Calculated properties

* Bi₃Pt₄CaBa₂ (P4̄m2): r²SCAN+rVV10 nearest neighbours (Pt–Bi) 2.73 Å, nearest neighbours (Ca–Pt) 2.85 Å, nearest neighbours (Ba–Pt) 3.54 Å
* Y4ZnGa3 (Pmm2): r2SCAN nearest neighbours (Ga–Ga) 2.60 Å, nearest neighbours (Zn–Ga) 2.62 Å, nearest neighbours (Y–Ga) 3.03 Å, nearest neighbours (Y–Zn) 3.05 Å